Computed values

Crystal, Symmetry, Case, experimental value, Method, Remark, Work function [eV]
(11-20)-oriented CrMo3C2N2 surface, "P-6m2, No. 187", 4.2 Å thick, -, DFT-PBE, doubtful, 4.08
O1-CoO2, -, "sheet, 2 layers thick", -, rev-vdW-DF2, -, 7.93
Fe3CoPdNi, Amm2, "(010) surface, 5.6 Å film", -, DFT-PBEsol, -, 4.74
(001)-oriented Co surface, "Fd-3m, No. 227", 5.9 Å thick, Co (P63/mmc): work function 5 eV (approximate mid-value of reported values), DFT-PBEsol, -, 4.44
(010)-oriented AgInSn surface, "Cm, No. 8", 6.4 Å thick, -, DFT-PBE, -, 4.09
Ru3RhCo2Al6, P2/m, "(100) surface, 18.6 Å film", -, DFT (r2SCAN), -, 4.79
NbBiCl, P3m1, "sheet, 1 layer", -, PBE+D3(BJ), -, 3.74
(110)-oriented B2 AlPt surface, -, 8.7 Å thick, -, DFT-PBE, -, 4.60